Al<sub>Ge</sub> in cristobalite-type GeO<sub>2</sub> (space group P4<sub>1</sub>2<sub>1</sub>2, #92) (at the chemical potential limit most favorable to the defect) was studied in r²SCAN with HSE06 band edges (remark: further charges may be stable), where its formation energy at the VBM for charge state 0 equals 2.18 eV and its formation energy at the VBM for charge state -1 equals 4.55 eV.
Within r²SCAN with HSE06 band edges, Y<sub>Ba</sub> in Ba<sub>2</sub>Y(CO<sub>3</sub>)<sub>2</sub>F<sub>3</sub> (space group Pbcn, #60) (at the chemical potential limit most favorable to the defect) is found to have a formation energy at the VBM for charge state +1 of -2.32 eV, a formation energy at the VBM for charge state 0 of 3.65 eV, a formation energy at the VBM for charge state -1 of 8.71 eV, a formation energy at the VBM for charge state -2 of 15.13 eV and a formation energy at the VBM for charge state -3 of 21.28 eV.
Within r²SCAN with HSE06 band edges, Cd<sub>Cu</sub> in Cu<sub>3</sub>N (space group Pm-3m, #221) (Δμ from equilibrium with the host's decomposition products) (remark: further charges may be stable) is found to have a formation energy at the VBM for charge state +1 of 0.31 eV.
Within r²SCAN+rVV10 with HSE06 band edges, v<sub>S</sub> in InAsS<sub>3</sub> (space group Cmc2<sub>1</sub>, #36) (4a site, fractional coordinates 0, 0.08, 0.34, growth limit where the defect forms most readily) is found to have a formation energy at the VBM for charge state +1 of 0.81 eV.